First-principles data

PBEsol gives a (010) film of Si2N2O (about 8 Å thick, with P for the outermost N) an IP of 5.41 eV.
PBE+D3 predicts that Mg$_2$CdO$_3$ (10$\bar{1}$0) in P$\bar{3}$m1, trigonal (5.4 Å thin film) has an IP of 2.77 eV.
r2SCAN+D3(BJ) predicts that a free-standing 2D crystal of Zn$_3$CdCl$_8$ in R$\bar{3}$m, rhombohedral (2L) has an IP of 8.16 eV.
HSEsol predicts that MgZn$_4$O$_5$ (100) in C2/m, monoclinic (13.0 Å thin film) has an IP of 5.58 eV.
PBEsol predicts that In$_2$GaAs$_3$ (100) in Imm2, orthorhombic (8.5 Å thin film) has an IP of 4.88 eV.
SCAN gives a (0001)-cut slab of Ga$_2$O$_3$ (approximately 9 Å thick) an IP of 7.23 eV.
PBEsol gives the (0001) surface of beta-Si3N4 in P63/m (7.3 Å film) an IP of 5.82 eV.
LAK predicts that Al$_5$As$_2$Sb$_3$ (100) in I$\bar{4}$m2, tetragonal (6.3 Å thin film) has an IP of 5.05 eV.
PBE gives Sn$_2$Sb$_2$Se$_5$ (010) in Cm, monoclinic (5.9 Å thin film) an IP of 4.79 eV.
PBE predicts that MgHgSeTe (11$\bar{2}$0) in R3m, rhombohedral (8.9 Å thin film) has an IP of 5.45 eV.
HSEsol predicts that KLaHf$_2$O$_6$ (100) in Imm2, orthorhombic (11.7 Å thin film) has an IP of 6.95 eV.
PBE predicts that monoclinic AlNbO$_4$ (100) in C2/m, monoclinic (17.4 Å thin film) has an IP of 7.64 eV.